Calculated properties

crystal, symmetry, functional, calculated band gap E_g [eV]
ordered Hf0.25Zr0.75Al2, R3m, r²SCAN, 0.00